First-principles data

| crystal | functional | reactant C-Br distance to the leaving group [angstrom] | cumulative Wiberg-Mayer bond order of the leaving ligand to the remaining fragment | relaxed force constant of the bond that breaks [N/m] | q_Bader(leaving ligand) in the reactant [e] | electronic dissociation energy with fragments kept at their geometries in the reactant [kJ/mol] |
|---|---|---|---|---|---|---|
| gas-phase reaction CBr → C + Br | PBE0-D3(BJ) | 1.812 | 1.68 | 338 | 0.01 | 361 |
| gas-phase reaction CBr3 → CBr2 + Br | PBE0-D3(BJ) | 1.862 | 1.12 | 281 | 0.04 | 267 |